First-principles data

crystal & symmetry & system & functional & nearest-neighbour O–P distance, charge state 0 [Å] & nearest-neighbour O–Al distance, charge state -2 [Å] \\
\hline
InAlP2 & P-4m2 & interstitial O & DD-RSH-CAM & 1.58 & 1.81 \\